First-principles data

We ran PET-OMat-S (machine-learned potential) on Hf1 Si6 V2 (C222) and found that its volume is 14.0 A^3/atom.
We ran HSE06 hybrid DFT on V4 W1 Zr1 (F-43m) and found that its frequency of the lowest Γ-point optical mode (negative values denote imaginary frequencies) is 155.8 1/cm.